Calculations on the Cl_C–Mg_Si center in 4H-silicon carbide (4H polytype, charge 0, spin 1/2, on the hexagonal site of C and the quasi-cubic site of Si, about C1 symmetry, nucleus: C with 4 Si at 1.83 to 1.90 Å, 1.83 Å from the atom with the most spin, the lower in isotropic coupling's size of 2 such) with r²SCAN on HSE06 geometries (remark: in a test radical the isotropic part was over 25% off the all-electron value) yield an isotropic HFCC for ¹³C of 28.3 MHz and an anisotropic ¹³C HFC A_aniso (A∥ = A_iso + 2A_aniso) of 2.24 MHz.